Q: What does DFT-LDA give for GaAlPSb (Pmc21) (remark: without LO-TO splitting)?
A: The highest zone-center phonon is 436 cm-1.

Task: estimate the MACE-MPA-0+D3(BJ) (machine-learned potential) result for AgMn2InTe4 (I-42m) (-1.5% biaxial strain in the (001) plane) (remark: without LO-TO splitting).
Answer: highest zone-center phonon 188 cm-1

Q: What does HSE03 give for TiMo3 (Immm) (remark: without LO-TO splitting)?
A: The highest zone-center phonon is 308 cm-1.

Task: estimate the SevenNet-0 (machine-learned potential) result for Ba2Rh2Si (R-3m) (remark: without LO-TO splitting).
Answer: highest zone-center phonon 313 cm-1

Q: What does DFT (PBEsol) give for R-niobium pentoxide (C2/m) (-3% uniaxial strain along [001]) (remark: without LO-TO splitting)?
A: The highest zone-center phonon is 805 cm-1.
In the lab, unstrained Nb2O5 (N, C2/m) shows a highest zone-centre phonon of 995 cm⁻¹ (298 K).

Task: estimate the r2SCAN meta-GGA result for MoNi (Pmma) (remark: without LO-TO splitting).
Answer: highest zone-center phonon 253 cm-1

Task: estimate the r2SCAN meta-GGA result for Li2CdGeSe2Te2 (Fmm2) (+2% biaxial strain in the (010) plane) (remark: without LO-TO splitting).
Answer: highest zone-center phonon 339 cm-1

Q: What does DFT-LDA give for TeAsBr (P3m1) (on the lattice of TeAsCl) (remark: without LO-TO splitting)?
A: The highest zone-center phonon is 242 cm-1.

Task: estimate the PET-OMat-S (machine-learned potential) result for TiZn6Rh (Fm-3m) (remark: without LO-TO splitting).
Answer: highest zone-center phonon 275 cm-1

Q: What does HSE06 hybrid DFT give for RbTlSn2Cl6 (R3) (remark: without LO-TO splitting)?
A: The highest zone-center phonon is 268 cm-1.

Task: estimate the r2SCAN meta-GGA result for Pt7Ni (Fm-3m) (+2% biaxial strain in the (001) plane, other dimensions held) (remark: without LO-TO splitting).
Answer: highest zone-center phonon 187 cm-1

Task: estimate the r2SCAN meta-GGA result for Cd4SbAsI2 (I-4) (remark: without LO-TO splitting).
Answer: highest zone-center phonon 232 cm-1

Task: estimate the DFT (PBEsol) result for RbCa2Cl5 (Immm) (remark: without LO-TO splitting).
Answer: highest zone-center phonon 253 cm-1

Task: estimate the DFT (PBEsol) result for In4NAs3 (R3m) (-1.6% biaxial strain in the (0001) plane) (remark: without LO-TO splitting).
Answer: highest zone-center phonon 487 cm-1

Q: What does DFT (PBEsol) give for Mg2PI (R3m) (remark: without LO-TO splitting)?
A: The highest zone-center phonon is 304 cm-1.

Q: What does rVV10 give for BaSeSO6 (R3) (+1.6% biaxial strain in the (0001) plane) (remark: without LO-TO splitting)?
A: The highest zone-center phonon is 1165 cm-1.